Simulation summary

Within r²SCAN, orthorhombic ordered Ru2Si0.5Ge0.5 (Pmc21) is found to have a bulk modulus of 265 GPa.
Within rVV10, monoclinic AlGa3S4Br4 (Cm) is found to have a bulk modulus of 23 GPa.
tetragonal Mn7InN2 (P4/mmm) was studied in MACE-MPA-0 (machine-learned potential), where its bulk modulus equals 134 GPa.
Within SevenNet-l3i5 (machine-learned potential), cubic SmIr3B (Pm-3m) is found to have a bulk modulus of 200 GPa.
Within HSE, rhombohedral Sc4Pt3In (R-3m) is found to have a bulk modulus of 124 GPa.
Within PET-MAD-S 1.6 (machine-learned potential), LiAgB2S4 (I-4) is found to have a bulk modulus of 79 GPa.
Ta7Au6 (R-3m) was studied in EAM (force field), where its bulk modulus equals 182 GPa.
MgCdHg2Te4 (P4mm) was studied in PET-MAD-S 1.6 (machine-learned potential), where its bulk modulus equals 48 GPa.
Co3Cu3Sn2 (Amm2) was studied in PET-OMat-S (machine-learned potential), where its bulk modulus equals 131 GPa.
Within HSE, orthorhombic LiTlO (Pmmn) is found to have a bulk modulus of 21 GPa.
Within SevenNet-0 (machine-learned potential), Mo3Pt5 (Pbam) is found to have a bulk modulus of 250 GPa.
rhombohedral CaSrPBr (R3m) was studied in r²SCAN, where its bulk modulus equals 35 GPa.
Within GGA-PBEsol, MgZn5S6 (C222) is found to have a bulk modulus of 75 GPa.
rhombohedral Mn2V3GaS8 (R-3m) was studied in GGA-PBEsol (remark: not the ground state), where its bulk modulus equals 70 GPa.
tetragonal V2PdNi3 (P4/mmm) was studied in r²SCAN, where its bulk modulus equals 217 GPa.
Within r2SCAN+rVV10, monoclinic HfWS2Se2 (Cm) is found to have a bulk modulus of 42 GPa.